CoNiPdInSb [Pmc21], 2 + 2 superlattice
functional: DFT (PBEsol)
remark: doubtful
highest spin moment of any atom: 0.282 μB